r²SCAN gives a Sb_Al center in rhombohedral perovskite LaAlO3 (q = 0) a net Bader charge of one aluminum atom located 3.8 Å from the centre of the defect of 2.51 e.
r²SCAN on r²SCAN+rVV10 geometries predicts that a surface Al atom (bonded to 8 Al, and to Si of the adsorbate; 0.1 Å above the adsorbate-free surface's top heavy atom; one of 2 alike) beside the adsorbed product of the step SiH2Cl* → SiH2* + Cl* (earlier: SiH2Cl2 dissociates at its bond to Cl) on clean Al(111) (surface concentration Γ = 0.91 nm⁻²) (remark: the product may have lower forms) has a Bader effective charge of aluminum in the ground state of 0.49 e and a Bader atomic charge q(Al) in the core-hole final state, hole charge counted of -1.23 e.
r²SCAN on r²SCAN+rVV10 geometries predicts that a surface Al atom (bonded to 3 O, and to C of the adsorbate; 0.1 Å below the adsorbate-free surface's top heavy atom) beside intact adsorbed AlMe3 on clean amorphous Al2O3 (surface concentration Γ = 0.90 nm⁻²) (remark: one small patch, and a learned potential made the glass; at best metastable, as a reacted form is lower) has a Bader effective charge of aluminum in the ground state of 2.45 e and a Bader atomic charge q(Al) in the core-hole final state, hole charge counted of 2.83 e.
r²SCAN predicts that the Y_Al-H_i associate in wurtzite AlN in P6_3mc, No. 186 (charge +1, atom: Al with 4 N at 1.85 to 1.98 Å, 2.1 Å from the defect) has a ground-state partial charge on aluminum from Bader analysis of 2.39 e and a change in Al Bader charge relative to the perfect crystal of -0.01 e.